Simulation summary

Al5Cu2Rh5NbTi (space group P4mm) by optB88-vdW (remark: doubtful: it includes the strain energy of another functional's geometry) → mixing energy relative to Ti2Rh5Cu2Al5 and Nb2Rh5Cu2Al5 in the P4mm structure 4.269 meV atom⁻¹
half-Heusler SnPtZr, (110) face, 11.3 Å thin film by SevenNet-l3i5+D3(BJ) (machine-learned potential) → surface energy γ 1.71 J/m2
SnGeO4 (space group Pmn21), neutral missing Ge atom, 24 atoms/cell by PBE+D3 → calculated largest spacing between adjacent energy levels near the Fermi level 0.758 eV, calculated HOMO-LUMO gap 0.000 eV
WGe2SiO8 (space group Immm), neutral antisite W on the Ge sublattice, 24 atoms/cell by PBEsol → DOS within ~0.4 eV of EF 0.299 states/eV per atom
AlIn5P2As3Sb (space group P1) by PBE → mean atomic volume 28.4 Å^3/atom
Al9Fe2Ba (space group P6/mmm), Co at the Fe position, on 1 of 4 sublattice sites by PBEsol (remark: doubtful) → DOS within ~0.4 eV of EF 0.448 states/eV per atom
ScY2Cs6As3Se3 (space group P-62m) by PBEsol → enthalpy of formation -0.65 eV/atom
NiRuSi2, slab cut parallel to the (110) plane, approximately 8 Å thick, with V on the outermost Ru sites by PBEsol → DOS within ~0.2 eV of EF 0.493 states/eV per atom, spin polarisation near the Fermi level 7.12 %, maximum site-projected spin moment 1.311 μB